First-principles data

Within r²SCAN+rVV10, the etch step (*O)3Si(OH) + HF(g) → (*O)3SiF + H2O(g) (HF replacing OH) on SiO2 (amorphous, free surface OH: 1.4 nm⁻²) (at the Si atom initially coordinated to four O atoms at 1.62, 1.64, 1.64 and 1.66 Å, breaking the 1.62 Å bond, 1.45 nm² supercell) (remark: one patch of a glass that a learned potential made; one site of one small amorphous model; the surface is metastable, as it has a lower form) is found to have a highest occupied level of the slab (before the step, relative to vacuum) of -8.00 eV and a lowest unoccupied level of the slab (before the step, relative to vacuum) of -2.21 eV.